Computed values

Formula & Space group & System & experimental value & Method & Remark & Result \\
\hline
amorphous In-Ga-O with In:Ga = 1:1 & - & O atom (neighbours In at 2.14 Å (which has 5 O), In at 2.19 Å (6 O), In at 2.23 Å (6 O), In at 2.26 Å (6 O); 2.36 Å from the defect) at an O vacancy (charge +2; the missing O was bonded to 2 In and 1 Ga; nearest metals In at 2.1 Å, Ga at 2.5 Å, In at 2.6 Å, In at 3.2 Å and In at 3.3 Å), spectral broadening 1 eV, measured ZnO peak used as the energy calibration standard & - & LAK with a full core hole on r2SCAN geometries & not checked against measurements; a learned potential made the glass; includes a lasting rearrangement of the glass & peak cross-section of the O K-edge absorption (1st of 4 peaks) 1.38 Mb; peak cross-section of the O K-edge absorption (2nd of 4 peaks) 0.68 Mb; peak cross-section of the O K-edge absorption (3rd of 4 peaks) 0.57 Mb; peak cross-section of the O K-edge absorption (4th of 4 peaks) 0.51 Mb \\
rhombohedral Al₂O₃ & R3̄c & cleavage on the (10-10) plane, corundum-type, cut across the 1.15 Å interlayer gap, O/O terminations & - & DFT (r2SCAN) & on a k-mesh that may miss the band edges & calculated band gap (at a rigid opening of 1.05 Å) 3.80 eV; calculated band gap (at a rigid opening of 1.4 Å) 2.92 eV; calculated band gap (at a rigid opening of 1.9 Å) 2.10 eV; calculated band gap (at a rigid opening of 2.6 Å) 1.58 eV; calculated band gap (at a rigid opening of 3.6 Å) 1.42 eV \\
*AlHF → *AlF + *H on the Al/Ni-terminated NiAl(110) facet & - & - & - & optB88-vdW//rev-vdW-DF2 & this method puts whole depositions too far uphill & reaction energy (each species adsorbed separately) -0.15 eV \\
orthorhombic PtSi(201) slab & Pnma & outer planes as cut: Si/Pt/PtSi/PtSi at depths of 0.0/0.3/0.6/1.7 Å, axes: 5.7 × 3.6 × 6.0 Å & PtSi (Pnma): work function 4.97 eV & RPBE//rev-vdW-DF2 & not checked against measurements & work function 4.80 eV \\
vapor-phase ligand metathesis of Co(CH₂CHCH₂)(CO)₃ with AlCl₃ giving CoCl(CO)₃ and Al(CH₂CHCH₂)Cl₂ & - & - & - & ωB97X-D3(BJ) (ωB97X-V for some structures) & - & transition-state entropy at 298 K and 1 bar (relative to the separated reactants, singlet path, step 1 of 2) -178.5 J/(mol K); zero-point contribution to the transition-state enthalpy (relative to the separated reactants, singlet path, step 1 of 2) -0.2 kJ/mol \\
(111) surface of silicon with every outermost atom terminated by a single hydrogen atom & - & etch step (*Si)3Si• + ClF3(g) → (*Si)3SiF + ClF2(g) (the dangling bond taking F from ClF3), supercell cross-section 1.15 nm² & - & HSE06-D3(BJ)//r2SCAN+rVV10 & its k-points omit Γ, so the gap may be too wide & calculated gap of the thin slab with its surface states (before the step) 1.49 eV; highest occupied level of the slab (before the step, relative to vacuum) -5.30 eV; lowest unoccupied level of the slab (before the step, relative to vacuum) -3.80 eV \\
ion-pair production in the gas phase (e + TiCl₄(OH₂) → H₂O⁺ + TiCl₄⁻ + e) & - & - & - & ωB97M-V//ωB97X-D3(BJ) & not checked against measurements & thermochemical threshold energy at 0 K 9.69 eV \\
gas-phase reaction Si(CF3)Cl3 → SiCl3 + CF3 & - & - & - & a collision-limit estimate on ωB97M-V//PBE0-D3(BJ) & not checked against measurements & log10 of an upper bound on the high-pressure rate constant in s⁻¹ (200 °C) -20.1; log10 of an upper bound on the high-pressure rate constant in s⁻¹ (300 °C) -13.2; log10 of an upper bound on the high-pressure rate constant in s⁻¹ (400 °C) -8.3 \\